First-principles data

At the the RPA on formation and cohesion (on r2SCAN's orbitals) level, monoclinic WPt3 (C2/m) shows an ACFDT-RPA formation energy of -0.33 eV/atom and a cohesive energy E_coh from ACFDT-RPA of 6.62 eV/atom. At the the RPA on formation and cohesion (on r2SCAN's orbitals) level, beta-MgPd3 (Pm-3m) shows an ACFDT-RPA formation energy of -0.50 eV/atom and a cohesive energy E_coh from ACFDT-RPA of 3.52 eV/atom. According to the RPA on formation and cohesion (on r2SCAN's orbitals), A15 Nb has an ACFDT-RPA formation energy of 0.08 eV/atom and a cohesive energy E_coh from ACFDT-RPA of 6.88 eV/atom. Experimentally, Nb (Im-3m) has a cohesive energy of 7.57 eV per atom (0 K). At the the RPA on formation and cohesion (on r2SCAN's orbitals) level, cubic Pt7Zn (Fm-3m) shows an ACFDT-RPA formation energy of -0.21 eV/atom and a cohesive energy E_coh from ACFDT-RPA of 5.23 eV/atom. According to the RPA on formation and cohesion (on r2SCAN's orbitals), triclinic La2N3H3 (P-1) has an ACFDT-RPA formation energy of -0.82 eV/atom. At the the RPA on formation and cohesion (on r2SCAN's orbitals) level, hexagonal Ni3Ga2Ge (P-6m2) shows an ACFDT-RPA formation energy of -0.36 eV/atom and a cohesive energy E_coh from ACFDT-RPA of 4.04 eV/atom. At the the RPA on formation and cohesion (on r2SCAN's orbitals) level, CsRh6Al4As2 (P4/mmm) (remark: from grey As) shows an ACFDT-RPA formation energy of -0.84 eV/atom. According to the RPA on formation and cohesion (on r2SCAN's orbitals), zinc-blende BeSe has an ACFDT-RPA formation energy of -1.04 eV/atom and a cohesive energy E_coh from ACFDT-RPA of 3.82 eV/atom. Measurements on it find a cohesive energy of 725 kJ/mol, or 3.76 eV per atom (heats of formation). According to the RPA on formation and cohesion (on r2SCAN's orbitals), orthorhombic MnV2S3 (Immm) (remark: from α-Mn) has an ACFDT-RPA formation energy of -1.02 eV/atom. At the the RPA on formation and cohesion (on r2SCAN's orbitals) level, rhombohedral NaTaN2 (R-3m) shows an ACFDT-RPA formation energy of -0.99 eV/atom and a cohesive energy E_coh from ACFDT-RPA of 5.65 eV/atom. At the the RPA on formation and cohesion (on r2SCAN's orbitals) level, KIr2B2 (I4/mmm) shows an ACFDT-RPA formation energy of -0.20 eV/atom. According to the RPA on formation and cohesion (on r2SCAN's orbitals), rock-salt YSb has an ACFDT-RPA formation energy of -1.37 eV/atom and a cohesive energy E_coh from ACFDT-RPA of 4.87 eV/atom. In the lab, it shows a formation enthalpy of -53 kcal/mol (NaCl type) and a cohesive energy of 911 kJ/mol (heats of formation). According to the RPA on formation and cohesion (on r2SCAN's orbitals), KHf2N3 (I4/mmm) has an ACFDT-RPA formation energy of -1.45 eV/atom. At the the RPA on formation and cohesion (on r2SCAN's orbitals) level, tetragonal TiRh (remark: from hcp Ti) shows an ACFDT-RPA formation energy of -0.74 eV/atom. As measured, TiRh (phase not stated) has a formation enthalpy of -143 kJ/mol (calorimetry at 1400 K, high-temperature mixing calorimetry). At the the RPA on formation and cohesion (on r2SCAN's orbitals) level, cubic NiSi2 (Fm-3m) shows an ACFDT-RPA formation energy of -0.23 eV/atom and a cohesive energy E_coh from ACFDT-RPA of 4.62 eV/atom. When it is measured, the formation enthalpy is -86.5 kJ/mol (298 K). At the the RPA on formation and cohesion (on r2SCAN's orbitals) level, rhombohedral Y3ThN4 (R-3m) shows an ACFDT-RPA formation energy of -1.79 eV/atom.